Calculated properties

Compound & Space group & Case & Functional & Remark & Result \\
\hline
ScAl & #221 & Ru diffusion via vacancies, starting from Ru_Sc + V_Sc, lowest-energy pair with Ru moved to the Al site & optB86b-vdW on r2SCAN geometries & not checked against measurements; the whole cell distorts, so it may depend on the cell's size; an upper bound; activation energies built on it missed their lab check & barrier to long-range 3D migration 1.48 eV; highest saddle-point energy for solute jumps, relative to the most stable solute–vacancy pair 1.29 eV \\
Mn_n cluster (n = 5) on silylated α-cristobalite SiO$_2$(101) (OSiMe3 coverage 2.4 nm⁻², OH coverage 2.4 nm⁻²) & - & putative global minimum, unreacted with the surface & r2SCAN+rVV10 & this method missed its lab check; may include a change of the surface itself; an atom lies within the surface; rests on an intact structure that is metastable against reacting with the surface & per-atom atomisation energy of the adsorbed cluster into gas-phase atoms, leaving the clean slab 1.39 eV; splitting energy into 3-atom + 2-atom adsorbed clusters 2.75 eV \\
amorphous Ga-Zn oxide (Ga:Zn = 1:2) & - & Ga atom (neighbours O at 1.85, 1.87 and 1.88 Å; H at 1.64 Å; nearest metal Zn at 2.96 Å; 1.64 Å from the defect) at an O vacancy holding one H (charge +1; as H on metal; the missing O was bonded to 1 Ga and 3 Zn; nearest metals Ga at 1.8 Å, Zn at 2.0 Å, Zn at 2.3 Å, Zn at 3.1 Å and Ga at 3.4 Å) & HSE06 on r2SCAN geometries & such values missed their lab check; a learned potential made the glass; includes a lasting rearrangement of the glass; the sign means little, as η is near 1 & quadrupole interaction constant C_Q of the ⁷¹Ga nucleus -10.2 MHz; EFG asymmetry parameter η 0.90 \\
(110) surface of molybdenum, initially bare, with 1.2 nitrogen atoms added per square nanometer & - & recoil ejection of MoN from the surface, 9.319 eV outward recoil normal to the surface applied to all of MoN including shared ligands, one trajectory, 10 Mo-Mo and 3 N-Mo bonds to the surface, Mo 1.10 Å below the highest atom, A = 0.84 nm², T = 0 K, fragment tracked as kicked atoms plus retained ligands, lost pieces excluded & r2SCAN molecular dynamics & - & normal-component kinetic energy of the leaving fragment at 147.86 fs 0.98 eV; normal-component kinetic energy of the leaving fragment at 201.01 fs 0.44 eV; normal-component kinetic energy of the leaving fragment at 228.41 fs 0.31 eV \\